Formula; Case; Method; Remark; Result
non-crystalline SiO2 of normal mass density from a bond-switching simulation; reaction Si-O + HCl → Si-Cl + H-O of one molecule with one Si-O bond, one representative site, d(Si–O) = 1.61 Å, ∠Si–O–Si = 146°, attacked Si bound to 4 O, leaving O to 2 Si; r2SCAN on r2SCAN+rVV10 geometries; "the same calculation in r2SCAN+rVV10 missed its lab check on reaction energies; the glass is a bond-switching model; the attacked bond doesn't fully break"; overall reaction energy from the free gas molecule and guest-free glass to the product (negative if downhill) 1.46 eV
bare (110)-oriented tantalum surface; "C atom (in C8H13Pt; bonded to H, 2 C and Pt, and to Ta of the surface) of reacted Pt(MeCp)Me3 (split into C8H13Pt (on Ta) and CH3 (on Ta)), adsorbed at an areal density of 0.81/nm²"; r2SCAN+rVV10; other products may be lower; "length of the C–H bond 1.09 angstrom; smallest bond length d(C–C) 1.47 angstrom; C-C bond length (max) 1.51 angstrom; length of the C–Pt bond 2.14 angstrom; adsorbate–surface C–Ta bond length 2.83 angstrom; vertical position with respect to the top non-H surface atom prior to adsorption 2.8 angstrom"
gaseous ZnBr; name: zinc monobromide; binary-encounter-Bethe (BEB) theory on G0W0 levels//ωB97X-D3(BJ); not checked against measurements; "electron-impact TICS at 70 eV 7.90 Å²; electron-impact TICS at 100 eV 7.51 Å²; electron-impact TICS at 200 eV 5.99 Å²; electron-impact TICS at 500 eV 3.73 Å²; electron-impact TICS at 1000 eV 2.37 Å²"
fluorinated monoclinic ZrO2(-111) at a coverage of 18.0 F nm⁻²; recoil ejection of F from the surface, topmost F, bonded to 1 surface Zr atom, initial velocity along the outward normal, 1.33 nm² supercell, T = 0 K; r2SCAN; not checked against measurements; energy required to fully detach neutral F without re-optimisation of any atomic positions 6.61 eV
bare (0001)-oriented cobalt surface; "C atom (in C2H5Zn; bonded to 3 H and C) of the adsorbed product of the step ZnEt2 → ZnEt* + Et*, adsorbed at an areal density of 1.19/nm²"; RPBE ΔSCF on r2SCAN+rVV10 geometries; "its lab check passed, but had no case like this; the product may have lower forms; the hole is probably overscreened in this small cell; a charge-transfer final state, so the main line may lie higher"; C 1s core-level binding energy (CLBE, Fermi-level reference, aligned to one measured peak) 284.58 eV
a-InGaZnO (In:Ga:Zn = 2:3:1); "Ga atom (bonded to 6 O; to 5 O without the defect; 2.48 Å from the defect) at an O vacancy holding two H (charge +2; as one H on metal and a hydroxyl; the missing O was bonded to 2 In and 2 Ga; nearest metals Ga at 1.9 Å, Ga at 2.4 Å, In at 2.5 Å, In at 3.0 Å and In at 3.4 Å)"; HSE06 on r2SCAN geometries; "such values missed their lab check; a learned potential made the glass"; ⁷¹Ga NMR quadrupolar coupling parameter C_Q -10.5 MHz
hydroxylated m-HfO2(001) surface at a bridging OH coverage of 7.6 nm⁻²; "band of the O-H stretch of OH bonded to two Hf (the higher in wavenumber of 2 such; one mode per cell) at the reacting site after the step O-H* + O-MoO2Cl* → (O)2MoO2* + HCl (earlier: MoO2Cl2 binds at O-H and loses Cl as HCl), cell area 1.1 nm²"; rev-vdW-DF2; "not checked against measurements; the product may have lower forms"; IR intensity per cell from the dynamic dipole normal to the surface 14 km/mol
zircon (ZrSiO4); fluorine at the oxygen position complexed with fluorine at the oxygen position, charge +1, spin 1/2, about C2 symmetry, nucleus: O with 1 Si at 1.64 Å and 2 Zr at 2.14 to 2.33 Å, 2.33 Å from the atom with the most spin, mean of 2 alike; HSE06; this charge is never the stable one; "principal component of A(¹⁷O) with the smallest absolute value -1.11 MHz; intermediate-magnitude principal value of the ¹⁷O hyperfine tensor 1.86 MHz; principal component of A(¹⁷O) with the largest absolute value 2.05 MHz; core correction A1c to the ¹⁷O Fermi-contact hyperfine coupling 0.17 MHz"
clean GaN(10-10) slab; "Si atom (in H4Si2; bonded to 2 H and Si, and to N of the surface; one of 2 alike) of reacted Si2H6 (split into H4Si2 (on N) and 2 × H (on Ga)), adsorbed at an areal density of 1.01/nm²"; r2SCAN ΔSCF on r2SCAN+rVV10 geometries; "not checked against measurements; other products may be lower"; "Si 2p3/2 BE shift (reference: Si attached to Si and 3 H in Si2H6 vapor) -0.54 eV; initial-state Si 2p3/2 binding energy shift with respect to Si bound to 3 H and another Si in gaseous Si2H6 1.37 eV; core-hole screening contribution to the Si 2p3/2 binding energy shift with respect to Si bound to 3 H and another Si in gaseous Si2H6 -1.91 eV"
bare Ru(0001); "band of the symmetric Ru-Al stretch of Al bonded to C, O and three Ru (mixed with the skeletal bend at Al bonded to C, O and three Ru; motion of the slab's own bonds; one mode per cell) at the reacting site after the step AlMe2(OiPr) → AlMe(OiPr)* + Me*, 1.0 nm² cell"; r2SCAN+rVV10; "such values missed their lab check in r2SCAN+rVV10; the product may have lower forms"; "harmonic frequency 302 cm^-1; harmonic frequency of the deuterated isotopologue (D replacing H) 282 cm^-1"
transfer of CH3NC(CH3)NCH2 from adsorbed Co(CH3NC(CH3)NCH2)(Me-amd) onto the Co/Si-terminated CoSi2(110) surface to leave adsorbed Co(Me-amd); Me-amd: N,N'-dimethylacetamidinate; harmonic transition-state theory on r2SCAN+rVV10//rev-vdW-DF2; the same calculation in rev-vdW-DF2 missed its lab check on barriers; "log10 of the forward rate constant in s⁻¹ at 200 °C 10.5; log10 of the forward rate constant in s⁻¹ at 300 °C 11.3; log10 of the forward rate constant in s⁻¹ at 400 °C 11.8; log10 of the backward rate constant in site⁻¹ s⁻¹ at 300 °C and unit coverages -10.1"
reaction Ir(C2H4)2(acac)* → Ir(C2H4)(acac)* + C2H4* on Ir(211) precovered with 7.7 NH per nm²; 1.82 nm² cell, acac: acetylacetonate; optB88-vdW//rev-vdW-DF2; "the same calculation in rev-vdW-DF2 missed its lab check on clean surfaces' barriers; the barrier may be far too high, as the path may not begin at the reactant's lowest pose"; intrinsic activation energy of the surface step, from the adsorbed reactant 0.65 eV